With r2SCAN+rVV10 on rev-vdW-DF2 geometries, we obtain for an ordered monolayer of the amine C12H27N (R-NH2 → RNH2*, R = dodecyl) on bare TiN(100) (3.2 molecules per nm², 2 per cell) (remark: this kind of calculation missed its lab check; such changes were mostly too negative) a WF shift vs. uncoated substrate of -1.59 eV.